DFT results

When LaTiO₂Te (No. 123) is calculated with MACE-MPA-0 (machine-learned potential) (remark: without LO-TO splitting), the highest Γ-point phonon frequency is 319 1/cm.

We ran PET-OMat-S (machine-learned potential) on Th₂BiN₂ (No. 139) (remark: without LO-TO splitting) and found that its highest Γ-point phonon frequency is 538 1/cm.

When Mn2RuPtAs2 (Pmn21) is calculated with MACE-MPA-0 (machine-learned potential) (remark: without LO-TO splitting), the highest Γ-point phonon frequency is 256 1/cm.

We ran PBEsol on CuGaOTe (P3m1) (remark: without LO-TO splitting) and found that its highest Γ-point phonon frequency is 351 1/cm.